First-principles data

CH₃-passivated Si(111) surface with every top Si atom bonded to one CH₃, one impact of a neutral 25 eV Ar atom, θ = 0°, aim point 0.1 Å from the topmost Si atom, impact parameters 0.96 Å to H at 2.3 Å above the top and 0.99 Å to H at 2.3 Å above the top, T = 0 K, at peak force on the projectile by PBEsol on r2SCAN geometries (remark: not checked against measurements; one trajectory, not a mean) => system potential energy measured from that of the unperturbed target and the free projectile 7.69 eV
α-cristobalite SiO₂(101) bearing 4.9 single silanol groups per nm², one impact of a neutral 25 eV Ar atom, along the normal, straight-in line passing 0.60 Å from H (z = +0.1 Å) and 1.31 Å from O (z = −0.3 Å), z from the top, slab at 0 K, when the projectile feels its largest force by r2SCAN meta-GGA (remark: not checked against measurements; one trajectory, not a mean) => system potential energy measured from that of the unperturbed target and the free projectile 5.25 eV
reconstructed clean β-Si₃N₄(0001), one impact of a neutral 25 eV Ne atom, incident along the normal, aimed at a point 0.1 Å from the highest Si atom, on a line that passes 0.10 Å from Si 0.6 Å below the top and 1.66 Å from N at the top, slab at 0 K, at the moment of the greatest force on the projectile by r2SCAN meta-GGA (remark: not checked against measurements; one trajectory, not a mean) => system potential energy measured from that of the unperturbed target and the free projectile 16.62 eV
pristine Si₀.₅Ge₀.₅(100) in the p(2×2) asymmetric-dimer configuration, one impact of a neutral 50 eV Ar atom, perpendicular impact, aimed 0.68 Å laterally from a Ge atom 4.4 Å beneath the top and 1.25 Å from a Si atom 5.8 Å beneath the top, 0 K slab, at the instant of greatest force on the projectile by RPBE on r2SCAN geometries (remark: not checked against measurements; one trajectory, not a mean) => system potential energy measured from that of the unperturbed target and the free projectile 33.09 eV
fluorinated monoclinic HfO₂(1̄11) at a coverage of 18.3 F nm⁻², one impact of a neutral 25 eV Cl atom, along the normal, straight-in line passing 1.14 Å from F (z = +1.0 Å) and 1.30 Å from Hf (z = −0.5 Å), z from the top, slab at 0 K, when the projectile feels its largest force by r2SCAN+rVV10 on r2SCAN geometries (remark: not checked against measurements; one trajectory, not a mean) => system potential energy measured from that of the unperturbed target and the free projectile 12.48 eV
clean (110) surface of molybdenum, one impact of a neutral 50 eV Ar atom, polar angle of incidence 75°, impact parameters of 1.79 Å and 1.24 Å with respect to two first-layer Mo atoms, surface temperature 0 K, evaluated when the force on the projectile peaks by r2SCAN+rVV10 on r2SCAN geometries (remark: not checked against measurements; one trajectory, not a mean) => system potential energy measured from that of the unperturbed target and the free projectile 2.77 eV